| Formula | Space group | Functional | Energy of mixing from PbBPO5 and SrBPO5 in the P3221 structure [meV/atom] |
|---|---|---|---|
| SrPb2B3P3O15 | C2 | r2SCAN meta-GGA | 0.096 |